ordered ScRhTe0.5S0.5 (#115)
functional: rev-vdW-DF2
remark: doubtful: it includes the strain energy of another functional's geometry
mixing energy relative to ScRhTe and ScRhS in the F-43m structure: 54.09 meV per atom